Simulation summary

formula & space group & theory & calculated direct gap E$_{g}$^dir [eV] \\
\hline
PdPaBr6 & C2/m & DFT-HSE06 & 1.94 \\
monoclinic Ac1 K2 O6 Pu1 & P2$_{1}$/c & DFT-HSE06 & 3.22 \\